Within PBEsol (partly with r²SCAN force constants) + T-matrix and Boltzmann transport, Ge-site W in zinc-blende GeSi (ordered structure, neutral defect with 2 unpaired electrons, defect concentration 1×10²⁰ cm⁻³, T = 300 K, RTA) (remark: the same calculation in r2SCAN missed its lab check; leaves out scattering by the defect's spin or reorientation; from a small supercell, whose images affect the defect strongly; the real, disordered material conducts heat much less well) is found to have a frequency at which the cumulative κ_L reaches 50% of its total of 1.2 THz and a cutoff phonon mean free path for 50% accumulation of κ_lat of 780 nm.

One NH3 molecule in p-OSG (SiCOH) with 2 CH3 per 3 Si (cell composition Si27C18O45H54) (at rest in the lowest-energy site of one cell, centered 2.56 Å from the nearest atom of the pristine glass, shortest contact H–O 2.30 Å) was studied in r²SCAN+rVV10 (remark: the glass is a bond-switching model), where its harmonic wavenumber ν̃ of the highest-frequency guest mode in a rigid glass matrix equals 3550 cm-1, its 2nd largest harmonic wavenumber of the guest species with the host immobilized equals 3540 cm-1, its 3rd highest harmonic eigenfrequency of the guest with the glass immobilised equals 3430 cm-1, its 4th highest harmonic frequency of the guest (host atoms fixed) equals 1660 cm-1, its 5th highest harmonic frequency of the guest (host atoms fixed) equals 1640 cm-1 and its 6th highest harmonic frequency of the guest (host atoms fixed) equals 1090 cm-1.

Al_Zr–V_O complex at the 180° (010) domain wall in orthorhombic Pca2_1 ZrO2 (tetragonal mode preserved across the wall, polar layers in registry, charge state +1, defect pair at (0, 0, 0) and (-0.25, -0.25, 0.25) in the nonpolar parent cell, 3-fold coordinated O site, one pair per 54 Å² of wall, wall motion with O remaining inside its cation tetrahedron) was studied in r²SCAN on r²SCAN+rVV10 geometries (remark: not checked against measurements; the wall slides freely from some places; no true barrier, as the top lies below an end in this method; uncorrected for its images' field, which can attract the wall), where its migration barrier for the domain-wall step through the defect, easier direction equals -0.004 eV and its ΔE‡ of the domain-wall step through the defect, harder direction equals 0.395 eV.

An In atom (bonded to 5 O; 2.91 Å from the defect) at interstitial H (charge -1; as a hydroxyl; nearest metals Zn at 2.4 Å, Zn at 2.5 Å, In at 2.6 Å, Zn at 2.7 Å and In at 2.9 Å) in amorphous In-Zn oxide (In:Zn = 1:5) was studied in LAK on r²SCAN geometries (remark: such values missed their lab check, which had only other elements; a learned potential made the glass; it may ionize in a larger cell; metals trap two of the electrons, and in HSE06 such forms are almost never as stable as charge +1), where its ¹¹⁵In quadrupolar coupling constant C_Q equals -163 MHz.

Within r²SCAN, a Ga atom (bonded to 4 O; 2.96 Å from the defect) at an O vacancy (charge +2; the missing O was bonded to 2 In and 1 Zn; nearest metals In at 2.2 Å, Ga at 2.4 Å, Zn at 2.7 Å, Ga at 3.0 Å and In at 3.0 Å) in amorphous form of InGaZnO4 (remark: not checked against measurements; a learned potential made the glass; without the cell's charged background, about 0.2 eV higher per unit of positive charge; with the core hole its sign may differ) is found to have an initial-state Ga 1s core-level binding energy shift relative to the Ga average in the defect-free film of -0.10 eV and an initial-state ΔBE(Ga 1s) vs. the same atom without the defect of -0.24 eV.

Within PBE0-D3(BJ)//ωB97X-D3(BJ), the dissociation of ZrHF3 into ZrF3 and H in the gas phase (remark: not checked against measurements) is found to have a 0 K bond dissociation energy of 3.01 eV.

F⁺ elimination from RuF(CO)⁺ in vacuum to yield Ru(CO) was studied in ωB97M-V//ωB97X-D3(BJ) (remark: not checked against measurements; a ground state's spin is unsure), where its reaction energy for dissociation at 0 K equals 13.18 eV.

rutile TiO2 with 1 Al for Ti and 1 P for Ti in 8 formula units (lowest arrangement found, stress-free, space group P1) was studied in HSE06 on r²SCAN+rVV10 geometries (remark: not checked against measurements), where its computed VBM–CBM gap equals 3.99 eV.

Within r²SCAN, an O atom (bonded to 1 In and 2 Ga; 2.46 Å from the defect) at interstitial H (charge -1; as H on metal; nearest metals Ga at 1.8 Å, In at 1.8 Å, In at 2.9 Å, Ga at 3.0 Å and Ga at 3.3 Å) in amorphous In-Ga oxide (In:Ga = 2:1) (remark: not checked against measurements; a learned potential made the glass; usually not the lowest form at this charge; without the cell's charged background, about 0.2 eV higher per unit of positive charge; with the core hole its sign may differ) is found to have an initial-state O 1s core-level binding energy shift relative to the O average in the defect-free film of -0.55 eV and an initial-state ΔBE(O 1s) vs. the same atom without the defect of -0.09 eV.

F in place of O in the a-SiO2 stack between TiN(001) electrodes, with an added 1.7 O/nm² (in the a-SiO2 dielectric, 9.0 Å from the terminating plane of the electrode at interface 1, first shell of 2 Si, density per area 8.6×10¹³ cm⁻²) was studied in r²SCAN (remark: one site in one model; the defect moves or rebonds away from this site; not checked against measurements), where its formation energy with E_F at the electrode Fermi level, relative to F2 and O2 molecules equals 1.87 eV.

Within PBEsol ΔSCF on HSE06 geometries, an O atom (bonded to 2 Si at 1.62 to 1.64 Å with an angle of 140°; 2.6 Å from the defect's centre; 5.1 Å into the amorphous SiO2 from the interface) at an O vacancy (charge 0; 5.6 Å into the amorphous SiO2 from the interface) in a stack of SiO2/Si(111) interface (remark: atoms' shifts narrowly missed their lab check; one small model of the interface) is found to have an E_B − ⟨E_B⟩ for O 1s (average taken inside the amorphous SiO2 without the defect) of -0.56 eV, an initial-state term of the O 1s XPS chemical shift, measured from the mean peak position within the amorphous SiO2 layer of the model without the defect of -0.17 eV and a final-state contribution to the O 1s core-level shift relative to the mean line inside defect-free amorphous SiO2 of -0.39 eV.

Within RPBE, cluster of 4 Zn atoms on W(110) (unreacted with the surface) (remark: the same calculation in r2SCAN+rVV10 missed its lab check) is found to have an energy of the heaped or upright form less the flat-lying form of 0.82 eV.

Within rev-vdW-DF2 on r²SCAN+rVV10 geometries, Ni adatom on freestanding pristine h-BN monolayer, biaxially stretched by 6% (remark: not checked against measurements) is found to have a cross-layer diffusion barrier starting at the landing site of 2.24 eV.

Within PBEsol + defect scattering theory, off-center C on Mo's site in Mo3Si (Pm-3n) (remark: not checked against measurements) is found to have a specific residual resistivity (dilute limit) of 16.3 μΩ cm per at.%.

Within optB88-vdW on rev-vdW-DF2 geometries, an ordered monolayer of the sulfonic acid C4H10O3S (R-SO3H → RSO3* + ½ H2, R = butyl) on clean ruthenium (0001) surface (remark: this kind of calculation missed its lab check) is found to have a coverage Γ of lowest E per molecule (tested at 3.17, 3.97 and 4.54) of 4.54 molecules/nm².

Within PBEsol, Au at a substitutional site in Rh (remark: this method missed its lab check) is found to have a ΔE_f at a hydrostatic volume change ΔV/V_0 = -1.5% of 94 meV, a ΔE_f at a hydrostatic volume change ΔV/V_0 = +1.5% of -92 meV, a ΔE_f at -2% biaxial strain in the (111) plane of 180 meV, a ΔE_f at +2% biaxial strain in the (111) plane of -187 meV, a strain-induced shift in formation energy, uniaxial stress along [100], ε = -1% of 23 meV and a strain-induced shift in formation energy, uniaxial stress along [100], ε = +1% of -25 meV.

the gas-phase dissociative ionization e⁻ + ZnCl2(thf) → ZnCl(thf) + Cl⁺ + 2 e⁻ (thf: tetrahydrofuran) was studied in r²SCAN-D4//ωB97X-D3(BJ) (remark: not checked against measurements), where its thermochemical onset at 0 K equals 17.63 eV.

Slip by 1/6[11-2] on (111) in AlAs (F-43m) (in the glide set, with 10×10²⁰ free electrons per cm³) was studied in r²SCAN, where its Burgers vector magnitude of the slip equals 2.318 Å.

Within HSE06-D3//r²SCAN+rVV10, BH3 adsorbed on the amorphous SiO2 surface carrying 4.1 OH per square nanometre (coverage 0.69 per nm², reacted: split into BH2 (on O) and H (on Si), 1 B-H bond opened) (remark: the same calculation in r2SCAN+rVV10 missed its lab check; one small patch, and a learned potential made the glass; counts from the monomer, though the vapour can be largely dimers; the surface is metastable, as it has a lower form; other products may be lower) is found to have an adsorption energy of the reacted state relative to the gas-phase molecule (negative if exothermic) of -1.41 eV.

the formation of SiH3(NH2) and Si(OH)(NH2)2(SiH3) from Si(NH2)2(SiH3)(NHSiH3) and H2O in aqueous solution (un-ionized molecules at 1 M in pure water, without explicit solvation) was studied in ωB97M-V/SMD//B3LYP-D4 (remark: checked against only a few measurements), where its reaction free energy at 25 °C equals -39.8 kJ/mol and its reaction electronic energy equals -25.2 kJ/mol.

Within r²SCAN, the (100) surface plane of AlIr (Pm-3m) (17.9 Å thick slab with Al- and Ir-terminated faces, cleaved between planes 1.50 Å apart, relaxed in a (1×1) surface cell) is found to have a work function φ (on the side cut with Al outermost) of 4.51 eV and a work function φ (on the side cut with Ir outermost) of 4.74 eV.

Within CCSD(T)//ωB97X-D3(BJ), the gas-phase DI process e⁻ + Y(SiH3)Cl2 → 2e⁻ + YCl2⁺ + SiH3 (remark: not checked against measurements) is found to have a thermochemical onset at 0 K of 9.11 eV.

Si-site Ni in 3C-SiC (N_defect = 1e20 cm^-3, charge state +2, free-carrier scattering omitted) was studied in HSE06 (partly with r²SCAN force constants) + T-matrix and Boltzmann transport (remark: the same calculation in r2SCAN missed its lab check on dopants that give free carriers; the defect's scattering is probably a little low; may not be converged in the phonon mesh; from a small supercell, whose images affect the defect strongly), where its κ_L at 200 K equals 378 W/(m K), its κ_L at 400 K equals 196 W/(m K) and its κ_L at 600 K equals 139 W/(m K).

Within RPBE, a Si dangling bond backed by two C and one N near the nitrided SiO2/4H-SiC(11-20) interface (0.6 Å into the 4H-SiC from interface 2, total charge 0, reaction: Si• + NH3 → Si-NH2 + H) (remark: one path at one site in one model; the bonds that change differ from those named; not checked against measurements) is found to have a relative energy of the initial state (zero: separated neutral dangling bond and NH3 gas molecule) of 0.14 eV, an apparent activation energy relative to the separated neutral dangling bond and gas-phase NH3 of 1.88 eV and a final-state energy relative to the isolated neutral dangling bond and gas-phase NH3 of 1.54 eV.